{"compound": "Fe3Sc3Ga2Se12", "space_group": "P63", "method": "r2SCAN meta-GGA", "computed VBM–CBM gap [eV]": 0.00}
{"compound": "Ag3InCl6", "space_group": "P-31c", "method": "HSE06 hybrid DFT", "computed VBM–CBM gap [eV]": 3.11}
{"compound": "Ac2ZnTiO6", "space_group": "Fm-3m", "method": "HSE06 hybrid DFT", "computed VBM–CBM gap [eV]": 4.66}
{"compound": "KNa2Sb", "space_group": "Fm-3m", "measured": "band gap 1.0 eV", "method": "DD-RSH-CAM with spin-orbit coupling", "computed VBM–CBM gap [eV]": 1.64}
{"compound": "LiLu2AuO4", "space_group": "R3m", "method": "HSE06 hybrid DFT", "computed VBM–CBM gap [eV]": 3.60}
{"compound": "Rb2OsTaO6", "space_group": "Imma", "method": "r2SCAN meta-GGA", "computed VBM–CBM gap [eV]": 0.98}
{"compound": "scheelite ZrGeO4", "method": "GW (G0W0@r2SCAN)", "computed VBM–CBM gap [eV]": 6.33}
{"compound": "Sr3Ir(CN)3", "space_group": "P63/m", "method": "HSE06 hybrid DFT", "computed VBM–CBM gap [eV]": 1.59}
{"compound": "K3RhO3", "space_group": "P-1", "method": "r2SCAN meta-GGA", "computed VBM–CBM gap [eV]": 0.77}
{"compound": "NbVF6", "space_group": "P312", "method": "r2SCAN+U", "computed VBM–CBM gap [eV]": 0.41}
{"compound": "NaFe5O8", "space_group": "R3m", "method": "r2SCAN meta-GGA", "computed VBM–CBM gap [eV]": 0.29}
{"compound": "O3-KCrS2", "method": "HSE06 hybrid DFT", "computed VBM–CBM gap [eV]": 2.50}
{"compound": "BiAl(BO3)2", "space_group": "R-3", "method": "DD-r2SCANH with spin-orbit coupling", "computed VBM–CBM gap [eV]": 5.54}
{"compound": "CsGaS2-mC16", "method": "vdW-DF3-opt2", "computed VBM–CBM gap [eV]": 3.06}
{"compound": "Ac3AgSnS7", "space_group": "P63", "method": "HSE06 hybrid DFT", "computed VBM–CBM gap [eV]": 3.26}
{"compound": "AgPbOBr", "space_group": "P4/nmm", "method": "HSE06 hybrid DFT", "computed VBM–CBM gap [eV]": 1.62}